{"formula": "RbCu3O2", "sg": "P-3m1", "xc": "r2SCAN", "mean atomic volume [A^3/atom]": 19.4}
{"formula": "triclinic InZr2TaO8", "sg": "P-1, #2", "xc": "r2SCAN", "mean atomic volume [A^3/atom]": 11.1}
{"formula": "rhombohedral Ba2Pb2Ti3GeO12", "sg": "R3m, #160", "xc": "r²SCANh", "mean atomic volume [A^3/atom]": 12.3}
{"formula": "HgCd2", "sg": "P63/mmc", "xc": "r²SCAN+rVV10", "mean atomic volume [A^3/atom]": 22.2}
{"formula": "Cs7NbBi2Sb2", "sg": "Pmn21", "xc": "r²SCAN+rVV10", "mean atomic volume [A^3/atom]": 47.3}
{"formula": "Rb2Mo3O9(TeO3)", "sg": "R3", "xc": "r2SCAN", "mean atomic volume [A^3/atom]": 16.4}
{"formula": "HgCd3Te4", "sg": "P-43m", "xc": "r²SCAN+rVV10", "mean atomic volume [A^3/atom]": 34.6}
{"formula": "trigonal Mg6Zn2NiO9", "sg": "P-3m1, #164", "xc": "r2SCAN", "mean atomic volume [A^3/atom]": 9.4}
{"formula": "orthorhombic GaHfNI", "sg": "Cmcm, #63", "xc": "r²SCAN+rVV10", "mean atomic volume [A^3/atom]": 23.8}
{"formula": "orthorhombic TaW2C2N", "sg": "Amm2, #38", "xc": "r2SCAN", "mean atomic volume [A^3/atom]": 10.6}
{"formula": "CuAlGeSiN4", "sg": "Pc", "xc": "r²SCAN+rVV10", "mean atomic volume [A^3/atom]": 10.3}
{"formula": "triclinic BeRuNOF5", "sg": "P-1, #2", "xc": "optB86b-vdW", "mean atomic volume [A^3/atom]": 13.2}
{"formula": "triclinic InGaSe3S2", "sg": "P1, #1", "xc": "r²SCAN+rVV10", "mean atomic volume [A^3/atom]": 25.1}
{"formula": "orthorhombic Zr6ReOs2", "sg": "Cmcm, #63", "xc": "revTPSS", "mean atomic volume [A^3/atom]": 18.9}
{"formula": "hexagonal Ho5In3Al", "sg": "P6_3/mcm, #193", "xc": "PBEsol", "mean atomic volume [A^3/atom]": 25.4}
{"formula": "trigonal Sc4GaGe3O4", "sg": "P3m1, #156", "xc": "r2SCAN", "mean atomic volume [A^3/atom]": 15.2}
{"formula": "hexagonal Re6IrB3", "sg": "P6_3mc, #186", "xc": "r2SCAN", "mean atomic volume [A^3/atom]": 11.9}
{"formula": "trigonal BaGeAs2O6", "sg": "P-3m1, #164", "xc": "HSE06", "mean atomic volume [A^3/atom]": 16.9}
{"formula": "rhombohedral Na2MgMnF6", "sg": "R3, #146", "xc": "r²SCAN+U", "mean atomic volume [A^3/atom]": 12.2}
{"formula": "Zn4GeAs2S3", "sg": "I-4m2", "xc": "r2SCAN", "mean atomic volume [A^3/atom]": 20.8}
{"formula": "rhombohedral FeVO3", "sg": "R3c, #161", "xc": "r²SCAN+U", "mean atomic volume [A^3/atom]": 10.2}
{"formula": "rhombohedral La4Tl3", "sg": "R-3, #148", "xc": "r2SCAN", "mean atomic volume [A^3/atom]": 32.0}
{"formula": "Gd2ZrO5", "sg": "Cmcm", "xc": "r2SCAN", "mean atomic volume [A^3/atom]": 16.2}
{"formula": "monoclinic Bi2Cu3PdO7", "sg": "P2/m, #10", "xc": "r2SCAN", "mean atomic volume [A^3/atom]": 12.9}